When CaAl2 (P63/mmc) is calculated with r²SCAN, the Drude plasma energy ħΩ_p is 2.52 eV, the rms Fermi velocity ⟨v_F²⟩^(1/2) is 6.26 ×10⁵ m/s, the resistivity–mean free path product (ρλ) is 50.7 ×10⁻¹⁶ Ω m², the lowest plasma frequency ω_p is 1.83 eV, the highest plasma frequency ω_p in any direction is 2.80 eV and the ρ_0λ along the best axis is 42.3 ×10⁻¹⁶ Ω m².

We ran r²SCAN on La4Pd (I4/m) and found that its Drude plasma energy ħΩ_p is 2.94 eV, its rms Fermi velocity ⟨v_F²⟩^(1/2) is 3.33 ×10⁵ m/s, its resistivity–mean free path product (ρλ) is 20.0 ×10⁻¹⁶ Ω m², its lowest plasma frequency ω_p is 2.92 eV, its highest plasma frequency ω_p in any direction is 2.94 eV and its ρ_0λ along the best axis is 19.5 ×10⁻¹⁶ Ω m².

We ran r²SCAN on TaNbC (#156) and found that its Drude plasma energy ħΩ_p is 3.37 eV, its rms Fermi velocity ⟨v_F²⟩^(1/2) is 5.20 ×10⁵ m/s, its resistivity–mean free path product (ρλ) is 24.4 ×10⁻¹⁶ Ω m², its lowest plasma frequency ω_p is 3.27 eV, its highest plasma frequency ω_p in any direction is 3.57 eV and its ρ_0λ along the best axis is 22.0 ×10⁻¹⁶ Ω m².

We ran r²SCAN on ScPdAu (#63) and found that its Drude plasma energy ħΩ_p is 5.15 eV, its rms Fermi velocity ⟨v_F²⟩^(1/2) is 5.68 ×10⁵ m/s, its resistivity–mean free path product (ρλ) is 11.3 ×10⁻¹⁶ Ω m², its lowest plasma frequency ω_p is 4.86 eV, its highest plasma frequency ω_p in any direction is 5.58 eV and its ρ_0λ along the best axis is 9.59 ×10⁻¹⁶ Ω m².

When Fe2Ge (#139) is calculated with r²SCAN, the Drude plasma energy ħΩ_p is 6.41 eV, the rms Fermi velocity ⟨v_F²⟩^(1/2) is 5.78 ×10⁵ m/s, the resistivity–mean free path product (ρλ) is 8.27 ×10⁻¹⁶ Ω m², the lowest plasma frequency ω_p is 6.30 eV, the highest plasma frequency ω_p in any direction is 6.62 eV and the ρ_0λ along the best axis is 7.81 ×10⁻¹⁶ Ω m².

We ran r²SCAN on NpGa4 (#74) and found that its Drude plasma energy ħΩ_p is 2.97 eV, its rms Fermi velocity ⟨v_F²⟩^(1/2) is 4.72 ×10⁵ m/s, its resistivity–mean free path product (ρλ) is 28.3 ×10⁻¹⁶ Ω m², its lowest plasma frequency ω_p is 2.53 eV, its highest plasma frequency ω_p in any direction is 3.64 eV and its ρ_0λ along the best axis is 20.7 ×10⁻¹⁶ Ω m².

We ran r²SCAN on HfZrCu4Al2 (#187) and found that its Drude plasma energy ħΩ_p is 3.70 eV, its rms Fermi velocity ⟨v_F²⟩^(1/2) is 4.92 ×10⁵ m/s, its resistivity–mean free path product (ρλ) is 18.3 ×10⁻¹⁶ Ω m², its lowest plasma frequency ω_p is 3.63 eV, its highest plasma frequency ω_p in any direction is 3.84 eV and its ρ_0λ along the best axis is 15.4 ×10⁻¹⁶ Ω m².

When Sr2Ir2Ga (#15) is calculated with r²SCAN, the Drude plasma energy ħΩ_p is 2.66 eV, the rms Fermi velocity ⟨v_F²⟩^(1/2) is 3.63 ×10⁵ m/s, the resistivity–mean free path product (ρλ) is 27.7 ×10⁻¹⁶ Ω m², the lowest plasma frequency ω_p is 2.24 eV, the highest plasma frequency ω_p in any direction is 3.10 eV and the ρ_0λ along the best axis is 22.9 ×10⁻¹⁶ Ω m².

When YScPtGa (#38) is calculated with r²SCAN, the Drude plasma energy ħΩ_p is 3.22 eV, the rms Fermi velocity ⟨v_F²⟩^(1/2) is 3.50 ×10⁵ m/s, the resistivity–mean free path product (ρλ) is 18.2 ×10⁻¹⁶ Ω m², the lowest plasma frequency ω_p is 2.11 eV, the highest plasma frequency ω_p in any direction is 4.33 eV and the ρ_0λ along the best axis is 11.6 ×10⁻¹⁶ Ω m².

When Hf2ZrPd2Cu2As4 (#6) is calculated with r²SCAN, the Drude plasma energy ħΩ_p is 2.27 eV, the rms Fermi velocity ⟨v_F²⟩^(1/2) is 3.09 ×10⁵ m/s, the resistivity–mean free path product (ρλ) is 31.1 ×10⁻¹⁶ Ω m², the lowest plasma frequency ω_p is 2.09 eV, the highest plasma frequency ω_p in any direction is 2.55 eV and the ρ_0λ along the best axis is 26.7 ×10⁻¹⁶ Ω m².

When Y6ZnS5 (#12) is calculated with r²SCAN, the Drude plasma energy ħΩ_p is 3.30 eV, the rms Fermi velocity ⟨v_F²⟩^(1/2) is 5.40 ×10⁵ m/s, the resistivity–mean free path product (ρλ) is 25.1 ×10⁻¹⁶ Ω m², the lowest plasma frequency ω_p is 3.22 eV, the highest plasma frequency ω_p in any direction is 3.39 eV and the ρ_0λ along the best axis is 23.9 ×10⁻¹⁶ Ω m².

When ZrTi2GaC (P4/mmm) is calculated with r²SCAN, the Drude plasma energy ħΩ_p is 3.00 eV, the rms Fermi velocity ⟨v_F²⟩^(1/2) is 3.51 ×10⁵ m/s, the resistivity–mean free path product (ρλ) is 20.0 ×10⁻¹⁶ Ω m², the lowest plasma frequency ω_p is 3.00 eV, the highest plasma frequency ω_p in any direction is 3.01 eV and the ρ_0λ along the best axis is 19.5 ×10⁻¹⁶ Ω m².

We ran r²SCAN on Nb14RhIr (Cmmm) and found that its Drude plasma energy ħΩ_p is 5.62 eV, its rms Fermi velocity ⟨v_F²⟩^(1/2) is 5.04 ×10⁵ m/s, its resistivity–mean free path product (ρλ) is 8.69 ×10⁻¹⁶ Ω m², its lowest plasma frequency ω_p is 4.96 eV, its highest plasma frequency ω_p in any direction is 6.46 eV and its ρ_0λ along the best axis is 6.79 ×10⁻¹⁶ Ω m².

When La3Ir4Al7 (C2/m) is calculated with r²SCAN, the Drude plasma energy ħΩ_p is 3.28 eV, the rms Fermi velocity ⟨v_F²⟩^(1/2) is 3.98 ×10⁵ m/s, the resistivity–mean free path product (ρλ) is 19.5 ×10⁻¹⁶ Ω m², the lowest plasma frequency ω_p is 2.12 eV, the highest plasma frequency ω_p in any direction is 4.47 eV and the ρ_0λ along the best axis is 11.4 ×10⁻¹⁶ Ω m².

When CuPu3S6 (Cmc21) is calculated with r²SCAN, the Drude plasma energy ħΩ_p is 0.34 eV, the rms Fermi velocity ⟨v_F²⟩^(1/2) is 0.38 ×10⁵ m/s, the resistivity–mean free path product (ρλ) is 177 ×10⁻¹⁶ Ω m², the lowest plasma frequency ω_p is 0.22 eV, the highest plasma frequency ω_p in any direction is 0.43 eV and the ρ_0λ along the best axis is 125 ×10⁻¹⁶ Ω m².

When Zr6Zn23B (#225) is calculated with r²SCAN, the Drude plasma energy ħΩ_p is 2.27 eV, the rms Fermi velocity ⟨v_F²⟩^(1/2) is 2.91 ×10⁵ m/s and the resistivity–mean free path product (ρλ) is 30.0 ×10⁻¹⁶ Ω m².

When PdBiSb (#216) is calculated with r2SCAN+rVV10, the Drude plasma energy ħΩ_p is 4.15 eV, the rms Fermi velocity ⟨v_F²⟩^(1/2) is 7.54 ×10⁵ m/s and the resistivity–mean free path product (ρλ) is 23.2 ×10⁻¹⁶ Ω m².

We ran r²SCAN on MgGa2 (#194) and found that its Drude plasma energy ħΩ_p is 5.01 eV, its rms Fermi velocity ⟨v_F²⟩^(1/2) is 8.71 ×10⁵ m/s, its resistivity–mean free path product (ρλ) is 17.7 ×10⁻¹⁶ Ω m², its lowest plasma frequency ω_p is 4.29 eV, its highest plasma frequency ω_p in any direction is 5.33 eV and its ρ_0λ along the best axis is 15.7 ×10⁻¹⁶ Ω m².

When BaAg5Sn7 (Imm2) is calculated with r²SCAN, the Drude plasma energy ħΩ_p is 3.99 eV, the rms Fermi velocity ⟨v_F²⟩^(1/2) is 6.64 ×10⁵ m/s, the resistivity–mean free path product (ρλ) is 22.0 ×10⁻¹⁶ Ω m², the lowest plasma frequency ω_p is 3.90 eV, the highest plasma frequency ω_p in any direction is 4.05 eV and the ρ_0λ along the best axis is 21.1 ×10⁻¹⁶ Ω m².

When NiPdPtGa (#216) is calculated with r²SCAN, the Drude plasma energy ħΩ_p is 3.91 eV, the rms Fermi velocity ⟨v_F²⟩^(1/2) is 3.64 ×10⁵ m/s and the resistivity–mean free path product (ρλ) is 12.9 ×10⁻¹⁶ Ω m².

When SrRhZn (#62) is calculated with r²SCAN, the Drude plasma energy ħΩ_p is 3.54 eV, the rms Fermi velocity ⟨v_F²⟩^(1/2) is 4.95 ×10⁵ m/s, the resistivity–mean free path product (ρλ) is 20.3 ×10⁻¹⁶ Ω m², the lowest plasma frequency ω_p is 2.98 eV, the highest plasma frequency ω_p in any direction is 3.86 eV and the ρ_0λ along the best axis is 17.3 ×10⁻¹⁶ Ω m².

We ran r2SCAN+rVV10 on Sr3AlO (#221) and found that its Drude plasma energy ħΩ_p is 2.09 eV, its rms Fermi velocity ⟨v_F²⟩^(1/2) is 3.46 ×10⁵ m/s and its resistivity–mean free path product (ρλ) is 43.7 ×10⁻¹⁶ Ω m².

When SrPd2Al (R-3m) is calculated with r²SCAN, the Drude plasma energy ħΩ_p is 5.66 eV, the rms Fermi velocity ⟨v_F²⟩^(1/2) is 8.24 ×10⁵ m/s, the resistivity–mean free path product (ρλ) is 13.3 ×10⁻¹⁶ Ω m², the lowest plasma frequency ω_p is 2.89 eV, the highest plasma frequency ω_p in any direction is 6.63 eV and the ρ_0λ along the best axis is 9.94 ×10⁻¹⁶ Ω m².

We ran r²SCAN on VMo3 (#225) and found that its Drude plasma energy ħΩ_p is 7.44 eV, its rms Fermi velocity ⟨v_F²⟩^(1/2) is 8.11 ×10⁵ m/s and its resistivity–mean free path product (ρλ) is 7.54 ×10⁻¹⁶ Ω m².